{"compound": "bixbyite In2O3", "space_group": "#206", "system": "Ag_In, at the 24d position, 6 × O at ⟨d⟩ = 2.19 Å", "method": "HSE06", "remark": "a charge may not be stable; the carriers may be the host's own", "max. stable charge state q [e]": 2}
{"compound": "tetragonal PbTiO3", "space_group": "#99", "system": "Ru_i", "method": "DD-RSH-CAM", "remark": "a lower state may be missing; a further charge may be stable; this method missed its lab check", "max. stable charge state q [e]": 4, "lowest stable charge state q [e]": 0.00}
{"compound": "2H-MoTe2", "space_group": "#194", "system": "B_Te", "method": "HSE06", "max. stable charge state q [e]": 0.00, "lowest stable charge state q [e]": -1}
{"compound": "orthorhombic Sb2Se3", "space_group": "Pnma", "system": "Na on Sb's site, on the 4c site with 6 Se neighbours at a mean 2.95 Å", "method": "HSE06", "remark": "a further charge may be stable", "max. stable charge state q [e]": 0.00, "lowest stable charge state q [e]": -2}
{"compound": "ZrO2", "space_group": "P42/nmc", "system": "interstitial Si", "method": "r2SCAN with HSE06 band edges", "remark": "a further charge may be stable; a lower state may be missing", "max. stable charge state q [e]": 4}
{"compound": "beta-MoSi2", "system": "B_Si", "method": "r2SCAN with HSE06 band edges", "remark": "this method missed its lab check", "max. stable charge state q [e]": 0.00, "lowest stable charge state q [e]": -1}
{"compound": "tetragonal GeO2", "system": "N_i", "method": "HSE06", "remark": "a lower state may be missing; this method missed its lab check", "max. stable charge state q [e]": 1, "lowest stable charge state q [e]": -1}
{"compound": "ZnO (zinc oxide)", "system": "Al_Zn", "method": "r2SCAN with HSE06 band edges", "remark": "a further charge may be stable; this method missed its lab check", "max. stable charge state q [e]": 1, "lowest stable charge state q [e]": 0.00}